Simulation summary

Task: estimate the rev-vdW-DF2//r2SCAN+rVV10 result for the reaction Ga (second layer) + Ge (top layer) → Ga (top layer) + Ge (second layer) (direct exchange between the top two layers; the two bonded atoms swap places directly, with no adatom or vacancy to help) on clean Si(001)-2×1 whose outermost atomic layer is Ge (slab model with a 2.36 nm² lateral cell) (remark: not checked against measurements).
Answer: energy of the products relative to the reactants -0.62 eV and ΔE_rxn, product at the best site found -0.43 eV

Task: estimate the r2SCAN result for an O atom (bonded to 2 Ga and 1 Zn; 2.77 Å from the defect) at an O vacancy holding one H (charge +1; as H on metal; the missing O was bonded to 1 In, 1 Ga and 2 Zn; nearest metals Ga at 1.9 Å, Zn at 2.1 Å, Zn at 2.5 Å, In at 2.6 Å and Ga at 3.5 Å) in amorphous InGaZnO4 (cooled at 3 K/ps) (remark: not checked against measurements; a learned potential made the glass; without the cell's charged background, about 0.2 eV higher per unit of positive charge; with the core hole its sign may differ).
Answer: initial-state O 1s core-level binding energy shift relative to the O average in the defect-free film -0.20 eV and O 1s binding energy shift in the initial-state approximation, relative to the same atom without the defect -0.06 eV

Q: What does B2GP-PLYP-D3(BJ)//ωB97X-D3(BJ) give for the gas-phase dissociative electron attachment e⁻ + Sn(OH)(OiPr) → Sn(OH)⁻ + OiPr (remark: not checked against measurements)?
A: The thermodynamic threshold (T = 0 K) is 2.89 eV.

Q: What does HSE06 give for an O vacancy with 2 Al in place of 2 Hf beside it near the interface of monoclinic HfO2(001) on amorphous SiO2 (0.7 Å from interface 1 in m-HfO₂) (remark: one site in one model; this method missed its lab check)?
A: The isotropic Al-27 hyperfine coupling constant of the atom with the largest spin density, charge state -1 is 551.4 MHz.

Task: estimate the PBE0-D3(BJ) result for gaseous Al(N(CH3)2)2I.
Answer: μD 2.17 D, ε_HOMO -6.25 eV, theoretical energy gap between the HOMO and LUMO 5.71 eV, vibrational zero-point energy 436.2 kJ/mol and standard entropy S° at 298 K 458 J/(mol K)

Q: What does r2SCAN give for LuPtP (P6̄m2, no. 187) (r2SCAN-relaxed structure) (remark: the lattice has imaginary phonons at 295 K in one or more functionals)?
A: The average Fermi velocity is 7.18 ×10⁵ m/s.

Task: estimate the r2SCAN with HSE06 band edges result for the Hf_Be defect in wurtzite beryllium oxide (remark: a further charge may be stable).
Answer: maximum stable charge state 2 e and lower limit of the stable charge states -4 e

Task: estimate the r2SCAN molecular dynamics result for the recoil ejection of Hf from the surface of bare monoclinic HfO2(-111) (kick along the outward normal to the Hf atom, which has 6 Hf-O bonds to the surface and lies 0.91 Å below the highest atom, 1.31 nm² cell at 0 K, one trajectory after a recoil of 17.38 eV).
Answer: instantaneous Ek of Hf in the surface-normal direction at 13.65 fs 15.07 eV, instantaneous Ek of Hf in the surface-normal direction at 25.26 fs 12.22 eV, instantaneous Ek of Hf in the surface-normal direction at 41.1 fs 8.88 eV, instantaneous Ek of Hf in the surface-normal direction at 58.99 fs 6.13 eV, instantaneous Ek of Hf in the surface-normal direction at 78.66 fs 3.68 eV and instantaneous Ek of Hf in the surface-normal direction at 108.3 fs 2.30 eV

Q: What does HSE06 give for As on Si's site next to interstitial F in α-quartz SiO2 (P3221) (charge +1, spin 1/2, about C1 symmetry, nucleus: O with 2 Si at 1.65 Å, 1.93 Å from the atom with the most spin)?
A: The ¹⁷O isotropic hyperfine coupling constant is -118 MHz, the ¹⁷O axial hyperfine parameter b with A∥ = a + 2b is -69.0 MHz, the ¹⁷O nuclear quadrupole coupling e²Qq/h is 7.40 MHz, the electric field gradient asymmetry parameter is 0.18, the spin density integrated over the atom's Voronoi cell is 0.404 electrons and the s contribution to the site's PAW-sphere spin magnetisation is 0.017 electrons.

Q: What does HSE06 give for a Si atom (bonded to 4 Si at 2.32 to 2.40 Å; 1.8 Å into the Si from the interface) in a stack of HfSiO₄/Si(001) stack (remark: one small model of the interface)?
A: The ground-state intrinsic atomic orbital charge q_IAO of Si is -0.16 e.

Task: estimate the transition-state theory on optB88-vdW//r2SCAN+rVV10 result for the reaction [CH3S]* + Ru(EtCp)2 → EtCp* + [CH3S]Ru(EtCp) (Ru(EtCp)2 = bis(ethylcyclopentadienyl)ruthenium) at a full inhibitor layer of methanethiol (bound by MeSH → CH3S* + ½ H2; 6.1 per nm²), less one molecule per cell, on bare Cu(111) (1.48 nm² cell, gas at 10 Pa) (remark: not checked against measurements; a lower path may exist; from a constrained structure, not a true saddle; the products lie above the transition state; with estimated vibrations).
Answer: log10(net TOF / s⁻¹) at 150 °C, without competing reactions -27.8, log10(net TOF / s⁻¹) at 250 °C, without competing reactions -21.9 and log10(net TOF / s⁻¹) at 350 °C, without competing reactions -17.9

Task: estimate the r2SCAN + SOC + Boltzmann transport with a constant mean free path result for Mo₂BC (molybdenum borocarbide) (Cmcm, no. 63) (r2SCAN-relaxed structure, c < a < b) (remark: the same calculation in r2SCAN missed its lab check; the lattice has imaginary phonons at 295 K in one or more functionals; so anisotropic that a polycrystal's value can lie far from the mean).
Answer: apparent charge-carrier density from the modulus of the mean Hall constant at 295 K 3.03 ×10²² cm⁻³ and Hall mobility μH at 295 K per nanometer of mean free path 1.82 cm²/Vs

Q: What does HSE06 on r2SCAN+rVV10 geometries give for Ti dopant on the Zr site at the 180° (010) domain wall in orthorhombic Pca2_1 ZrO₂ (tetragonal mode preserved across the wall, polar layers in registry, charge state 0, defect at (0, 0, 0) in the nonpolar parent cell, one defect per 54 Å² of wall, wall motion with O remaining inside its cation tetrahedron) (remark: not checked against measurements; no true barrier, as the top lies below an end in this method)?
A: The energy barrier for the DW to step through the point defect, easy direction of motion is -0.019 eV and the activation energy for the domain wall to step through the defect (harder direction) is 0.064 eV.

Task: estimate the ωB97M-V//ωB97X-D3(BJ) result for the gas-phase dissociative electron attachment e⁻ + SnMe2(OMe) → SnMe2 + OCH3⁻ (remark: not checked against measurements).
Answer: thermodynamic threshold (T = 0 K) 0.74 eV

Q: What does LAK give for Nb5Se4 (I4/m) (r2SCAN structure)?
A: The average Fermi velocity is 4.22 ×10⁵ m/s.

Q: What does r2SCAN+rVV10 give for an unsupported 12-cation-layer Hf₀.₅Zr₀.₅O₂ (001) slab cleaved from the monoclinic P21/c phase (alternately stacked hafnium and zirconium planes, uncoated) (remark: not checked against measurements)?
A: The surface stress component parallel to the 5.11 Å lattice vector (positive = tensile) is 3.07 N/m, the tension-positive surface stress at right angles to the cell's 5.11 Å side is 4.48 N/m and the absolute value of the shear surface stress τxy with x parallel to the 5.11 Å lattice vector is 5.47 N/m.

Q: What does r2SCAN give for W substituting for Ni at the Σ3 (111)[1-10] symmetric tilt grain boundary in CsCl-type NiAl (one solute atom per 0.57 nm²) (remark: not checked against measurements)?
A: The Δ(2γ_int) per solute atom in the Rice-Wang model, solute at its most stable site on either fracture surface (negative = embrittling) is -0.24 eV, the W_sep(segregated) − W_sep(clean), solute at the lowest-energy site on either fracture surface is -0.07 J/m^2 and the surface binding energy of the solute with respect to a substitutional site in bulk NiAl, most stable site on either fracture surface, negative for binding is -0.74 eV.

Task: estimate the r2SCAN+rVV10 result for a WS₂/MoS₂/WS₂ trilayer with AbA BcB CbC stacking (bottom to top) (stacking sequence read from the bottom up, capital letters denote anions, lattice-matched by strain) (remark: not checked against measurements).
Answer: Δz between the facing atomic planes of layers 1 and 2 (bottom layer = 1) 3.112 Å and Δz between the facing atomic planes of layers 2 and 3 (bottom layer = 1) 3.128 Å

Task: estimate the transition-state theory on r2SCAN+rVV10 (no better than guessing on published processes) result for the initial uptake of bis(ethylcyclopentadienyl)ruthenium after the inhibitor 3-hexyne (100 Pa; a layer with a one-molecule gap in each cell wherever it stays) on bare Ru(0001) versus amorphous Si3N4 with 4.3 NH2 and 4.3 NH per nm² (precursor at 10 Pa) (remark: this method missed its lab check on sticking probabilities; first steps on ideal surfaces, not a film's selectivity; one patch of a glass that a learned potential made; the slab has a lower form; this approach missed its lab check on selectivity; uptake on Ru(0001) is rough; uptake on Si3N4 is rough).
Answer: log10[uptake rate on Ru(0001) / uptake rate on Si₃N₄] at 150 °C 19.8, log10[uptake rate on Ru(0001) / uptake rate on Si₃N₄] at 250 °C 16.0 and log10[uptake rate on Ru(0001) / uptake rate on Si₃N₄] at 350 °C 13.4

Q: What does HSE06 give for B_P point defect in unsupported 1L black phosphorus (remark: a charge is only barely stable; such values missed their lab check)?
A: The (0/1−) thermodynamic transition level above the valence band edge is 1.52 eV, the (0/1−) thermodynamic transition level below the conduction band edge is 0.07 eV and the vacuum-referenced (0/-1) charge transition level is -3.94 eV.

Task: estimate the HSE06 result for (Ge, Ti) co-doped monoclinic Hf₀.₅Zr₀.₅O₂ (P21/c) with 3.12% Ge and 3.12% Ti on the cation sites (unstressed, disorder represented by a single Hf₁₅Zr₁₅GeTiO₆₄ quasirandom cell) (remark: not checked against measurements).
Answer: shortest pseudocubic lattice parameter 5.121 Å, intermediate pseudo-cubic cell parameter 5.149 Å and longest pseudocubic lattice constant 5.324 Å

Q: What does CCSD(T)//ωB97X-D3(BJ) give for gaseous AlH2(CF3) (name: dihydrido(trifluoromethyl)aluminium) (remark: not checked against measurements)?
A: The adiabatic ionization energy (AIE) including structural rearrangement of the cation is 9.73 eV, the vertical electron affinity is 0.59 eV, the adiabatic electron affinity is 1.06 eV and the anion vertical detachment energy is 1.84 eV.

Task: estimate the DD-RSH-CAM result for interstitial Cu in diamond-cubic Ge (Fd-3m) (remark: a lower state may be missing; this method missed its lab check).
Answer: maximum stable charge state 1 e and lower limit of the stable charge states 0.00 e

Task: estimate the HSE06 result for one Cl atom replacing one O atom in amorphous In-Ga-Zn oxide (In:Ga:Zn atomic ratio 1:3:2) (O site, original bond lengths Ga–O 1.85 Å, In–O 2.06 and 2.12 Å, Zn–O 2.47 Å, EF at the CBM, referenced to ½Cl₂ and ½O₂) (remark: a learned potential made the glass; not checked against measurements; one site in one model; includes a lasting rearrangement of the glass).
Answer: E^f (q = -1) 2.50 eV

Task: estimate the a collision-limit estimate on ωB97M-V//PBE0-D3(BJ) result for the gas-phase reaction BMe2(OSiH3) → BMe2 + OSiH3 (remark: not checked against measurements).
Answer: log10 of an upper bound on the high-pressure rate constant in s⁻¹ at 200 °C -50.2, log10 of an upper bound on the high-pressure rate constant in s⁻¹ at 300 °C -38.1 and log10 of an upper bound on the high-pressure rate constant in s⁻¹ at 400 °C -29.6

Task: estimate the r2SCAN+rVV10 result for the reaction O-H* + Si2H6 → O-SiH3* + SiH4 (first ligand exchange) on hydroxylated α-Al2O3(0001), with 15.3 bridging OH per nm² (1.37 nm² cell) (remark: not checked against measurements).
Answer: adsorption energy before reaction (negative if bound) -0.38 eV, reaction energy ΔE, separated reactants → separated products 0.63 eV, overall reaction energy at the best site found, separated reactants to separated products -1.13 eV, energy of the adsorbed products relative to the separated reactants, before desorption 0.30 eV and desorption energy of the volatile product 0.33 eV

Q: What does r2SCAN+rVV10 on rev-vdW-DF2 geometries give for an ordered monolayer of the sulfonic acid C6H6O3S (R-SO3H → RSO3* + ½ H2, R = phenyl) on adsorbate-free W(110) surface (areal density 3.54 nm⁻², 1-molecule supercell) (remark: this kind of calculation missed its lab check; such changes were mostly too negative)?
A: The work function change upon coating is -3.34 eV.

Task: estimate the r2SCAN ΔSCF on r2SCAN+rVV10 geometries result for an O atom (bonded to H and C) of intact adsorbed CF3COOH on adsorbate-free Si(100) with buckled Si-Si dimers in a p(2×2) arrangement (adsorbed at an areal density of 0.85/nm²) (remark: not checked against measurements; at best metastable, as a reacted form is lower).
Answer: O 1s binding energy shift relative to O bonded to H and C in gas-phase CF₃COOH -3.33 eV, initial-state part of the O 1s shift (relative to O bonded to H and C in gaseous CF3COOH) -1.16 eV and final-state (screening) part of the O 1s shift (relative to O bonded to H and C in gaseous CF3COOH) -2.17 eV

Q: What does RPBE ΔSCF on r2SCAN+rVV10 geometries give for a C atom (bonded to 3 C and Pt) of intact adsorbed Pt(MeCp)Me3 on O-covered Ir(111) (0.25 ML, fcc sites, 2×2) (adsorbed at an areal density of 0.98/nm²) (remark: its lab check passed, but had no case like this)?
A: The binding energy of the C 1s photoemission line (zero at the Fermi level, calibrated using one measured line) is 284.74 eV.

Q: What does r2SCAN give for a nearest-neighbor v_O–Al_Sn pair in rutile tin dioxide (most stable configuration of each charge state) (remark: not checked against measurements)?
A: The relaxation volume for q = +1, EF at the VBM is -6.7 Å3, the relaxation volume in charge state +1 with the Fermi level at the conduction band minimum is 1.9 Å3, the rate of change of the formation energy with equibiaxial tensile strain in (001), charge +1, Fermi level at the top of the valence band is 106 meV/% and the dE_f/dε (uniaxial stress ∥ [100], tensile ε > 0, q = +1, EF = E_VBM) is 21 meV/%.

Task: estimate the r2SCAN + SOC + Boltzmann transport with a constant mean free path result for Y₃Cu₄Sn₄ (Immm, no. 71) (r2SCAN-optimized geometry with lattice parameters a < b < c) (remark: the same calculation in r2SCAN missed its lab check; so anisotropic that a polycrystal's value can lie far from the mean).
Answer: ordinary low-field Hall coefficient RH for B ∥ a at 295 K (negative for electrons) 6.62 ×10⁻¹⁰ m³/C, ordinary Hall coefficient R0 at 295 K in a weak field parallel to b (negative for electron-like carriers) 10.9 ×10⁻¹⁰ m³/C, ordinary Hall resistivity per unit field ρH/B at 295 K for weak B along c (negative for electron-like conduction) 15.4 ×10⁻¹⁰ m³/C and orientation-averaged normal Hall coefficient at 295 K (low field, negative for n-type conduction) 10.9 ×10⁻¹⁰ m³/C

Q: What does r2SCAN+rVV10//rev-vdW-DF2 give for the reaction of adsorbed Si₂H₆ with adsorbed F to give adsorbed SiH₃SiH₂ and HF on the Si-terminated hexagonal MoSi₂(101̄1) surface (remark: not checked against measurements; a bond is so stretched that an adsorbate may be little more than its pieces)?
A: The reaction energy relative to isolated adsorbed species, without coadsorbate interactions is 0.21 eV.